First-principles data

According to PBEsol on HSE06 geometries, substitutional Cu (Cu_{Si}) in diamond cubic silicon (charge -2, spin 1/2, about Cs symmetry, nucleus: Si with 1 Cu at 2.27 Å and 3 Si at 2.33 to 2.37 Å, 3.61 Å from the atom with the most spin, mean of 2 alike) has a net unpaired spin inside the atomic Voronoi polyhedron of 0.065 electrons.